Simulation summary

r2SCAN+rVV10 gives a free-standing (111) film of 6 cation layers cut from polar orthorhombic (Pca21) HfO2 (polar axis c, with 1 × (OH⁻ added on the positive face and H⁺ added on the negative face), doped with 2 Al for Hf and 1 O vacancy per 45 Å² cell, dopants in the outermost cation layer at the polarization's positive face) (remark: not checked against measurements; includes a lasting rearrangement of the host) an effective coordination number averaged over Al sites of 3.9, an average Al bond length of 1.798 Å, an average Bader charge on the aluminum atoms of 2.48 e, a nearest-neighbor Al–Al distance of 2.96 Å, a min. V_O–Al spacing of 3.28 Å and a change in bond vectors far from the dopant atoms (mean) of 0.00 Å.